DFT results

Formula & Symmetry & System & Method & Remark & Result \\
\hline
YZnSn2 & - & (100) film, about 9 Å thick, with Si for the outermost Sn & HSE06 hybrid DFT & - & workfunction 3.9 eV \\
Ni-Zn compound Ni7Zn3 & C2/m & (110)-oriented surface, slab thickness = 10.3 Å & r2SCAN meta-GGA & - & DOS within ~0.2 eV of EF 0.692 states/eV per atom; spin polarisation near the Fermi level -50.73 %; maximum spin magnetic moment on a single atom 0.816 Bohr magnetons \\
Sc8ZnCuSe2S4 & C2/m & - & r2SCAN meta-GGA & - & cell volume per atom 19 A^3/atom \\
L12 PdCu3 & Pm-3m & palladium-site rhenium, on 1 of 8 sublattice sites & HSE06 hybrid DFT & - & DOS within ~0.4 eV of EF 0.322 states/eV per atom \\
ZrNb2Mo2 & Cmcm & (001) surface, 7.0 Å film & BEEF-vdW & doubtful: it includes the strain energy of another functional's geometry & surface energy 2.3 J/m² \\
Ca2Ni3CuSi2 & P3m1 & (11-20) surface, 6.0 Å film & DFT (PBEsol) & - & surface energy 1.5 J/m² \\
Ag-In-Sn compound AgInSn & F-43m & - & WC & - & C44 12.94 GPa; νH 0.407; polycrystalline P-wave velocity 3.213 km s⁻¹; aggregate shear-wave velocity VS 1.273 km s⁻¹; Debye temperature from elastic constants 147.7 K \\
RhAsS & Pmn2_1 & - & HSE06 hybrid DFT & doubtful: it includes the strain energy of another functional's geometry & E_f -0.8 eV/atom \\
hcp Au & - & copper substitutional, on 1 of 36 sublattice sites & r2SCAN meta-GGA & doubtful & substitution energy E_sub 0.0 eV \\
Sc3GaAlN5 (scandium gallium aluminum nitride) & Imm2 & - & SCAN+rVV10 & doubtful: it includes the strain energy of another functional's geometry & E_f -1.6 eV/atom \\
Ba-Ag-In compound BaAg3In4 & P4/mmm & - & r2SCAN meta-GGA & - & E_f -0.3 eV/atom \\
Co-Cu compound CoCu2 & P-6m2 & (11-20)-oriented surface, slab thickness = 7.4 Å & r2SCAN meta-GGA & - & average nearest-neighbor distance ⟨dNN⟩ 2.407 Å; extent of the slab's atomic coordinates along the surface normal 6.167 Å; shortest nearest-neighbor distance 2.320 Å \\